First-principles data

diamond-cubic Ge (Fd-3m), Sb on Ge's site next to a vacancy of Ge, at the measured lattice, charge -1, spin 1, about C3v symmetry, nucleus: Sb with 3 Ge at 2.66 Å, part of the defect, 3.36 Å from the atom with the most spin / r2SCAN on HSE06 geometries (remark: the ground state is unsure; probably depends on the cell's size) / ¹²¹Sb quadrupolar coupling constant C$_{Q}$: 95.9 MHz / Voronoi spin population of the atom: 0.004 electrons